MoO2Cl2* + H* → MoO2Cl* + HCl* on Mo(110) predosed to 5.3 H per nm², cell cross-section 1.12 nm^2 / optB88-vdW//rev-vdW-DF2 (remark: the same calculation in rev-vdW-DF2 missed its lab check on clean surfaces' barriers; only an estimate, as no saddle converged; the clean surface's value is doubtful) / ΔETS relative to the clean surface (gas-phase reference for both) 0.37 eV
reaction Ru(C2H5)Cp(CO)2* + O* → Ru(CH3CH)Cp(CO)2* + OH* on Ru(0001) precovered with 5.0 O per nm², cell cross-section 1.59 nm^2 / r²SCAN+rVV10//rev-vdW-DF2 (remark: the same calculation in rev-vdW-DF2 missed its lab check on clean surfaces' barriers; the clean surface's cell may differ in width) / ΔETS relative to the clean surface (gas-phase reference for both) 1.05 eV